Within DFT-r2SCAN, VMnFeGa (F-43m) (remark: doubtful) is found to have an a of 5.970 Å, a crystal density of 7.224 g/cm^3, an average nearest-neighbor distance of 2.585 Å and a shortest nearest-neighbor distance of 2.585 Å.
Sn_Ge in strontium palladium copper germanide (SrPdCuGe2) (I-4m2) (1 out of 10) was studied in DFT-r2SCAN, where its a equals 4.372 Å, its unit-cell edge length c equals 10.26 Å, its average distance from the impurity site to the 5 nearest atoms equals 2.715 Å and its per-atom volume change ΔV/V0 equals 2.042 %.
Ga4AlPSb4 (Imm2) was studied in DFT-r2SCAN, where its a equals 4.248 Å, its unit cell dimension b equals 4.255 Å and its unit-cell edge length c equals 29.91 Å.
Within DFT-HSE06, N_O (site 1 of 2) in Pb2SeO4F2 (C2/c) (1 out of 16) is found to have an a of 14.41 Å, a unit cell dimension b of 4.681 Å, a unit-cell edge length c of 8.798 Å, an average distance from the dopant atom to the nearest neighboring atom of 1.757 Å and a per-atom volume change ΔV/V0 of 0.433 %.
Within r2SCAN+D3(BJ), Nb_Zr (next to 4 S and 2 Se) in ZrSSe (Pm) (1 out of 8) is found to have an a of 6.402 Å, a unit cell dimension b of 3.699 Å, a unit-cell edge length c of 12.03 Å, an average distance from the impurity site to the 6 nearest atoms of 2.552 Å and a per-atom volume change ΔV/V0 of -1.885 %.
Within DFT-r2SCAN, Ge_Ti in cubic SrTiO3 (1 out of 8) is found to have an a of 3.894 Å, an average distance from the impurity site to the 6 nearest atoms of 1.911 Å and a per-atom volume change ΔV/V0 of -0.995 %.
Within DFT-r2SCAN, P_N (next to 2 In and 4 Sc) in scandium indium gallium nitride (Sc2InGaN4) (Pmmm) (1 out of 16) is found to have an a of 3.191 Å, a unit cell dimension b of 4.564 Å, a unit-cell edge length c of 6.456 Å, an average distance from the impurity site to the 6 nearest atoms of 2.438 Å and a per-atom volume change ΔV/V0 of 4.437 %.
Within DFT-r2SCAN, HgZn3STe3 (P3m1) is found to have an a of 4.269 Å and a unit-cell edge length c of 14.12 Å.
Within DFT-r2SCAN, barium strontium germanide (BaSrGe2) (Pmc2_1) is found to have an a of 4.232 Å, a unit cell dimension b of 6.326 Å and a unit-cell edge length c of 9.195 Å.
Bi_Sn in Pd-Sn compound Pd5Sn2 (C2/c) (1 out of 8) was studied in DFT-r2SCAN, where its a equals 8.707 Å, its unit cell dimension b equals 12.56 Å, its unit-cell edge length c equals 5.713 Å, its average distance from the impurity site to the 10 nearest atoms equals 2.830 Å and its per-atom volume change ΔV/V0 equals 0.683 %.
ScNiAlO4 (Imma) was studied in DFT-r2SCAN (remark: not the ground state), where its a equals 5.842 Å, its unit cell dimension b equals 6.018 Å and its unit-cell edge length c equals 8.264 Å.
Ge_S in beta-CuCNS (P6_3mc) (1 out of 8) was studied in DFT-r2SCAN, where its a equals 3.790 Å, its unit-cell edge length c equals 11.00 Å, its average distance from the dopant atom to the nearest neighboring atom equals 1.941 Å and its per-atom volume change ΔV/V0 equals 0.880 %.
Within DFT-r2SCAN, vanadium incorporated on the Si sublattice (site 1 of 3) in SiGe (P6_3mc) (1 out of 18) is found to have an a of 3.910 Å, a unit-cell edge length c of 19.50 Å, an average distance from the impurity site to the 4 nearest atoms of 2.462 Å and a per-atom volume change ΔV/V0 of 1.000 %.
HfSnSi2O8 (Cmmm) was studied in DFT-PBEsol, where its a equals 6.337 Å, its unit cell dimension b equals 6.471 Å and its unit-cell edge length c equals 5.878 Å.
Si substituting for Sb in NaMgSb (P4/nmm) (1 in 16) was studied in DFT-r2SCAN, where its a equals 4.616 Å, its unit-cell edge length c equals 7.645 Å, its average distance from the impurity site to the 9 nearest atoms equals 3.027 Å and its per-atom volume change ΔV/V0 equals -0.980 %.
Within DFT-r2SCAN, S_As (site 1 of 2) in Ga4As3Bi (C2) (1 out of 18) is found to have an a of 8.256 Å, a unit cell dimension b of 11.73 Å, a unit-cell edge length c of 4.139 Å, an average distance from the impurity site to the 4 nearest atoms of 2.535 Å and a per-atom volume change ΔV/V0 of 0.370 %.